{"compound": "pristine m-HfO2(-111)", "system": "ordered monolayer of the phosphonic acid C7H9O3P (R-PO(OH)2 → RPO3H* + H*, R = benzyl, H* on a surface anion), surface density 2.29 molecules per nm², 1 in each cell", "method": "rev-vdW-DF2", "remark": "this kind of calculation missed its lab check; such tilts were far too large; protons moved, so the layer isn't quite the equation's product", "off-normal tilt of the molecular chains [degrees]": 88}
{"compound": "Sc- and Mo-codoped o-Hf0.5Zr0.5O2 (Pca2₁), Sc at 12.5% and Mo at 6.25% of the cation sublattice", "system": "fully relaxed (zero stress), one Hf13Zr13Sc4Mo2O64 SQS realization, single ferroelectric domain, Voigt axes 1 ∥ long lattice vector and 3 ∥ P counted from fluorite", "method": "DFT-LDA", "remark": "not checked against measurements", "33 component of the piezoelectric stress tensor e [C/m²]": -1.83, "31 component of the piezoelectric stress tensor e [C/m²]": -1.82, "32 component of the piezoelectric stress tensor e [C/m²]": -1.77, "15 component of the piezoelectric stress tensor e [C/m²]": -0.33, "24 component of the piezoelectric stress tensor e [C/m²]": 0.74}
{"compound": "the gas-phase ligand exchange W(CH3)6 + BH3 → WH(CH3)5 + BH2CH3", "method": "ωB97M-V//ωB97X-D3(BJ)", "remark": "not checked against measurements", "H(products) − H(reactants) at 298 K [kJ mol⁻¹]": -58.8, "molar Gibbs energy change on reaction at 100 °C and a pressure of 1 bar [kJ mol⁻¹]": -73.4, "molar Gibbs energy change on reaction at 200 °C and a pressure of 1 bar [kJ mol⁻¹]": -77.1, "molar Gibbs energy change on reaction at 300 °C and a pressure of 1 bar [kJ mol⁻¹]": -80.6, "molar Gibbs energy change on reaction at 400 °C and a pressure of 1 bar [kJ mol⁻¹]": -84.2}
{"compound": "amorphous phase of In-Ga-Zn-O with 3:1:1 cation stoichiometry", "system": "O atom (neighbours In at 2.12 Å (which has 4 O), In at 2.13 Å (4 O), In at 2.28 Å (6 O), In at 2.40 Å (6 O); 2.31 Å from the defect) at an O vacancy (charge +2; the missing O was bonded to 2 In and 2 Zn; nearest metals Zn at 2.1 Å, In at 2.2 Å, In at 2.4 Å, Zn at 3.1 Å and In at 3.8 Å), 1 eV line broadening, absolute energy scale set by the measured peak of ZnO", "method": "r2SCAN with half a core hole", "remark": "not checked against measurements; a learned potential made the glass", "X-ray absorption cross-section σ at O K-edge peak 1 of 3 [Mb]": 1.17, "O K-edge XANES peak height (absolute cross section, 2nd of 3 peaks) [Mb]": 0.83, "photoabsorption cross-section σ at the 3rd of 3 O K-edge peaks [Mb]": 0.90}
{"compound": "N at a Σ = 13 (510)[001] symmetric tilt GB in body-centred cubic W", "system": "Γ = 1/0.77 atoms/nm²", "method": "DFT (PBEsol)", "remark": "only its sign in r2SCAN was checked against measurements", "solute-induced change in the work of separation per solute atom in the Rice-Wang model, lowest-energy site on either fracture surface (negative = embrittling) [eV]": -1.25}
{"compound": "Al4Sb3As", "space_group": "P-43m", "system": "arsenic-site iodine, atomically ordered alloy", "method": "r2SCAN+rVV10 with HSE06 band edges", "remark": "a charge may not be stable; such peaks were too low in GaN", "emission maximum assuming radiative hole capture by a center of charge +1 [eV]": 0.58}
{"compound": "GeAsSe", "space_group": "Pnna", "system": "silicon interstitial", "method": "DD-RSH-CAM", "d_min(Si–Se), q = -2 [Å]": 2.17}
{"compound": "gaseous AlH2Me", "system": "name: dihydrido(methyl)aluminium", "method": "binary-encounter-Bethe (BEB) theory on G0W0 levels//ωB97X-D3(BJ)", "remark": "not checked against measurements", "12 eV total electron ionisation (EI) cross-section [Å²]": 0.276, "15 eV total electron ionisation (EI) cross-section [Å²]": 1.26, "20 eV total electron ionisation (EI) cross-section [Å²]": 3.32, "30 eV total electron ionisation (EI) cross-section [Å²]": 5.79, "50 eV total electron ionisation (EI) cross-section [Å²]": 7.33, "70 eV total electron ionisation (EI) cross-section [Å²]": 7.40}
{"compound": "amorphous InGaZnO4", "system": "Ga atom (bonded to 4 O; 3.90 Å from the defect) at an O vacancy with one H 2.7 Å away (charge -1; as H on metal; the missing O was bonded to 1 In and 2 Zn; the metals nearest to the vacant site are Zn at 1.2 Å, Zn at 1.8 Å, In at 2.3 Å, Ga at 2.9 Å and Ga at 2.9 Å)", "method": "r2SCAN meta-GGA", "remark": "such values missed their lab check; a learned potential made the glass; metals trap two of the electrons, and in HSE06 such forms are almost never as stable as charge +1", "gallium-71 quadrupolar coupling C_Q [MHz]": 11.5, "asymmetry η_Q of the quadrupole coupling tensor": 0.29}
{"compound": "HCHO(ads) → CH2(ads) + O(ads) on Ru(0001) at a CH2CHCHCH2 precoverage of 2.0 nm⁻²", "system": "A = 1.02 nm²", "method": "harmonic transition-state theory on optB88-vdW//rev-vdW-DF2", "remark": "the same calculation in rev-vdW-DF2 missed its lab check on clean surfaces' barriers", "log10 of the forward rate constant in s⁻¹ at 200 °C": 3.5, "log10 of the forward rate constant in s⁻¹ at 300 °C": 5.3, "log10 of the forward rate constant in s⁻¹ at 400 °C": 6.5, "lg(k_rev/s⁻¹) at 300 °C, site-normalised, unit coverages": -2.8}
{"compound": "amorphous In-Ga-Zn oxide (In:Ga:Zn = 1:4:1)", "system": "Ga atom (bonded to 4 O; 3.71 Å from the defect) at an O vacancy holding two H (charge +2; as one H on metal and a hydroxyl; the missing O was bonded to 2 Ga and 1 Zn; nearest metals Ga at 1.9 Å, Ga at 2.2 Å, Zn at 2.6 Å, Ga at 3.0 Å and Ga at 3.6 Å)", "method": "HSE06 on r2SCAN geometries", "remark": "such values missed their lab check; a learned potential made the glass; the sign means little, as η is near 1", "gallium-71 quadrupolar coupling C_Q [MHz]": 17.9}
{"compound": "c-Si", "system": "substitutional platinum adjacent to substitutional sulfur, charge 0, spin 1, about C3v symmetry, nucleus: Si with 4 Si at 2.36 Å, 5.94 Å from the atom with the most spin, mean of 6 alike", "method": "r2SCAN on HSE06 geometries", "remark": "the ground state is unsure; sensitive to the k-mesh", "atomic spin population (Voronoi partitioning) [electrons]": 0.037}
{"compound": "gas-phase reaction CoCp2 + Si(OCH3)(OSiH3)3 → Co(CH3O)Cp + Si(OSiH3)3(cyclo[CHCHCHCHCH])", "system": "second reactant: a molecular model of a methoxy group; surface modeled: silica", "method": "ωB97X-D3(BJ)", "R_Co–C (reacting bond in reactant 1) [Å]": 2.08, "Mayer bond order (MBO) of the reactive Co–C bond in the first reactant": 2.18, "q_Hirshfeld(Co) in the first reactant [e]": 0.12, "R_Si–O (reacting bond in reactant 2) [Å]": 1.62, "MBO of the reacting Si–O bond in reactant 2": 1.24, "Hirshfeld charge q(Si) at the reaction centre of the second reactant [e]": 0.6}
{"compound": "SiO2(101) (α-cristobalite, 4.9 single silanols/nm²)", "system": "reaction O-AsCl2* + H2O → O-AsCl(OH)* + HCl (co-reactant's ligand exchange; following O-H* + AsCl3 → O-AsCl2* + HCl; the grafted As is bonded to one O of the surface), simulation cell of area 1.63 nm²", "method": "transition-state theory on rev-vdW-DF2//r2SCAN+rVV10", "remark": "r2SCAN+rVV10 missed its lab check on barriers; a higher saddle may lie on the way; the products lie above the transition state", "base-10 log of the elementary-step rate constant, in s⁻¹, from the adsorbed initial state at 300 °C": 4.2, "base-10 log of the elementary-step rate constant, in s⁻¹, from the adsorbed initial state at 400 °C": 5.4}
{"compound": "2H-AlN", "system": "aluminum-site boron adjacent to nitrogen-site oxygen, net charge 0, electron spin 1/2, roughly Cs local symmetry", "method": "r2SCAN on HSE06 geometries", "total spin population on the Al atoms [electrons]": 0.25, "total spin population on the B atoms [electrons]": 0.49, "total spin population on the N atoms [electrons]": 0.26, "total spin population on the O atoms [electrons]": 0.00}
{"compound": "unsaturated bond on a Ga atom bonded to three N atoms, close to the interface of SiO2 on the polar faces of Al0.25Ga0.75N", "system": "0.6 Å into the Al0.25Ga0.75N from interface 1, the metal face, (0001), of Al0.25Ga0.75N against SiO2, total charge 0, reaction: among the atoms of Ga• + HF, a step that breaks F-H and forms Al-F and O-H", "method": "RPBE", "remark": "one path at one site in one model; a more direct path may be much lower; an end point may not be fully relaxed; a doubtful saddle; no saddle lies above both ends; the climb out of an intermediate well exceeds this barrier; more than one step, with one saddle converged; not checked against measurements", "E_TS − E_IS [eV]": 0.00}
{"compound": "Ni substituting for Ru at the coincidence interface of RuAl(110) with O-terminated α-quartz SiO2(0001)", "system": "one solute atom per 1.26 nm², matched at 10:6 surface cells, rotated by 0°, SiO2 strained by 1.1% and -1%", "method": "DFT (PBEsol)", "remark": "not checked against measurements; an idealized interface, with no sites tried inside the SiO2; the partner has distorted; the interface was relaxed in a higher electronic state", "impurity segregation energy at the most favourable site with respect to a substitutional lattice site in bulk RuAl (negative = exothermic) [eV]": -0.72}
{"compound": "surface step Ni(CH2CHCH2)2* → Ni(CH2CHCH2)(CH2CHCH)* + H* on the Ni termination of δ-Ni2Si(100) (cell axes b < a < c) covered beforehand with 2.9 N(CH3)2 per nm²", "system": "A = 1.05 nm²", "method": "r2SCAN+rVV10//rev-vdW-DF2", "remark": "the same calculation in rev-vdW-DF2 missed its lab check on clean surfaces' barriers; the layer rearranges into a higher form than its reference, and a lower one may exist; an adsorbed state may be short-lived", "barrier height from the adsorbed reactant to the transition state [eV]": 0.62}
{"compound": "H-decorated P_Si near the (001) Si–Si3N4 interface", "system": "9.3 angstroms inside the silicon from interface 1", "method": "r2SCAN meta-GGA", "remark": "one site in one model; the passivant doesn't stay bonded at the defect; its depth differs with its charge; the same calculation in HSE06 missed its lab check", "E(+1/0) − E_V, with E_V of Si [eV]": 0.12}
{"compound": "a free-standing (010) film of 6 cation layers cut from polar orthorhombic (Pca21) ZrO2", "system": "polar axis c, 2×1 cell, bare, doped with 1 Si for Zr per 54 Å² cell, dopants in the second cation layer", "method": "one-shot HSE06 on r2SCAN+rVV10 orbitals and geometries", "remark": "not checked against measurements", "dissolution energy of SiO2 (α-cristobalite) with formation of monoclinic ZrO2 [eV per Si]": 0.921}
{"compound": "CH3CH2I(ads) → CH3CHI(ads) + H(ads) on Mo(110) at a N(CH3)2 precoverage of 4.5 nm⁻²", "system": "A = 1.12 nm²", "method": "harmonic transition-state theory on r2SCAN+rVV10//rev-vdW-DF2", "remark": "the same calculation in rev-vdW-DF2 missed its lab check on clean surfaces' barriers; the layer rearranges into a higher form than its reference, and a lower one may exist; may be too fast, as any rise to the separated fragments isn't counted; a reactant or product has no intact minimum; further bonds break past the saddle", "log10 of the reactive sticking probability at 300 °C, assuming no blocking by the layer": -13.8}
{"compound": "reaction Co(iPr-amd)* → Co(CH3CH(CH3)NC(CH2)NCH(CH3)CH3)* + H* on Co/Si-terminated CoSi2(110)", "system": "iPr-amd: N,N'-diisopropylacetamidinate", "method": "rev-vdW-DF2", "remark": "this method puts whole depositions too far uphill", "energy of reaction with all species adsorbed separately [eV]": 0.47}
{"compound": "a-Si3N4 surface model with 4.3 NH2 sites and 4.3 NH sites per nm²", "system": "etch step (*N)2(*NH)SiF + HF(g) + H2O(g) → (*N)2SiF2 + *NH2 + H2O(g) (HF breaking the Si-N back bond (to *NH), with H2O as the proton's relay), attack on the 1.70 Å bond of the Si with pre-reaction bonds to F (1.61 Å) and N (1.70, 1.78, 1.82 Å), in a cell of 1.16 nm²", "method": "r2SCAN+rVV10", "remark": "not checked against measurements; its edge-sharing tetrahedra may be unusually reactive; one patch of a glass that a learned potential made; one site of one small amorphous model; the surface is metastable, as it has a lower form", "E(separated products) − E(separated reactants) [eV]": 1.04}
{"compound": "H-free amorphous silicon oxycarbide (9% C) with one extra Co atom", "system": "E_F = E_g/2 above the VBM", "method": "DD-PBE0 on r2SCAN geometries", "remark": "not checked against measurements; the glass is a bond-switching model", "lowest-energy charge state [e]": 1}
{"compound": "rutile-type TiO2 with 1 Ga and 1 Sb substituted on the Ti sublattice per 16-formula-unit cell", "system": "most favourable arrangement found, vanishing stress tensor, Fmm2, reference rutile cell axes with a ≤ b", "method": "DFT (PBEsol)", "remark": "not checked against measurements; the cell is polar, so this may be a frozen ferroelectric's response; its symmetry isn't settled; undoped rutile TiO2 comes out much too soft; includes local shifts around the defects", "ionic polarisation (point-charge model, formal valences) [μC/cm2]": 2.6}
{"compound": "GaN(10-10) with NH2 singly capping each uppermost Ga and H singly capping each uppermost N, at an adsorbed HCl loading of 2.0 per nm²", "system": "cell area 0.99 nm²", "method": "r2SCAN+rVV10", "q_H from Bader charge analysis, averaged over added H with 1 N in the first coordination shell [e]": 0.48, "r(H-N), average bond length for added H atoms bonded to 1 N [Å]": 1.050}
{"compound": "short-circuited Ru(0001)/Hf0.5Zr0.5O2(111)/Ru(0001) capacitor with a polar Pca2_1 film", "system": "6 cation planes thick, ordered alloy, hcp Ru strained to fit the film, abrupt single-domain model, polarization counted from cubic fluorite, with Zn in place of all the outermost cations and 1 O removed for each outermost cation at its top interface, at the bottom electrode", "method": "PBEsol with a finer k-mesh on r2SCAN+rVV10 geometries", "remark": "the same calculation in r2SCAN+rVV10 missed its lab check; includes any change in the interface's bonding", "n-type SBH difference between polarization states (away from minus toward the electrode) [eV]": -0.10}
{"compound": "B-Nb2O5", "system": "niobium-site rhenium", "method": "r2SCAN meta-GGA", "remark": "this charge state isn't settled", "d_min(Re–O), q = -3 [Å]": 1.96, "displacement of Re from the lattice site in charge state -3 [Å]": 0.36}
{"compound": "pre-reaction complex of the gas-phase ligand exchange Pt(CH3)Cl(CO)2 + Al(CH3)3 → Pt(CH3)2(CO)2 + Al(CH3)2Cl", "system": "spin-zero state", "method": "r2SCAN-D4//ωB97X-D3(BJ)", "remark": "not checked against measurements", "ΔH(298 K) relative to separated reactants [kJ mol⁻¹]": -49.4}
{"compound": "monoclinic ZrO2", "system": "zirconium-site gallium adjacent to an oxygen vacancy defect, charge +2, spin 1/2, on the O site with 3 Zr at a mean 2.09 Å, about C1 symmetry, nucleus: Zr with 7 O at 2.03 to 2.68 Å, 2.68 Å from the atom with the most spin", "method": "DD-PBE0 on HSE06 geometries", "remark": "the isotropic part is numerically unsure by about 3 MHz; the isotropic part lacks core polarization", "a_iso(⁹¹Zr) [MHz]": 2.71}
{"compound": "Ge on Si's site near the interface of HfO2/SiO2 on Si(001)", "system": "1.2 Å into the amorphous SiO2 from interface 2, the first interface of SiO2 with HfO2, at a site bonded to 4 O", "method": "HSE06 hybrid DFT", "remark": "one site in one model; one charge is only metastable; includes a wider rearrangement of the stack; this method missed its lab check", "E(-1/-2) − E_V, with E_V of Si [eV]": -0.02, "distance of the (-1/-2) trap level below E_C of Si [eV]": 1.14, "(-1/-2) charge transition level above the VBM of amorphous SiO2 [eV]": 3.58, "CTL (-1/-2) depth below the a-SiO2 CBM [eV]": 3.89, "(-1/-2) charge transition level above the VBM of amorphous HfO2 [eV]": 3.18, "CTL (-1/-2) depth below the a-HfO2 CBM [eV]": 2.37}
{"compound": "diamond (C)", "system": "carbon self-interstitial, charge -2, Cs symmetry, local vibrational mode: the 2nd highest of 3 found about its light atoms", "method": "RPBE at r2SCAN's lattice", "remark": "the structure may be metastable in r2SCAN", "harm. freq. [1/cm]": 1581}